HfSnS2Se2 (Pm), sheet, 1 layer by r²SCAN+rVV10 (remark: doubtful: it includes the strain energy of another functional's geometry) → formation energy from the elements -0.99 eV per atom
Nb3N5 (Cmcm) by DFT (PBE) (remark: doubtful: it includes the strain energy of another functional's geometry) → formation energy from the elements -0.84 eV per atom
Au2Cu2In3Sn (No. 156) by r²SCAN+D3(BJ)-ATM+SOC (remark: doubtful: it includes the strain energy of another functional's geometry) → formation energy from the elements -0.15 eV per atom
K4Ta3NbS12 (No. 160) by DFT (PBEsol) → formation energy from the elements -1.02 eV per atom
TiSnS4 (No. 10) by r²SCAN+rVV10 → formation energy from the elements -1.03 eV per atom
anti-NiAs-type niobium(III) nitride by DFT (PBE) → formation energy from the elements -1.15 eV per atom [expt.: NbN (hexagonal): formation enthalpy -56.8 kcal/mol]
Sr2PdAu3Ge4 (C222) by DFT (PBEsol) → formation energy from the elements -0.58 eV per atom
Ge4OS3 (Pm) by r2SCAN meta-GGA (remark: doubtful: it includes the strain energy of another functional's geometry) → formation energy from the elements -0.43 eV per atom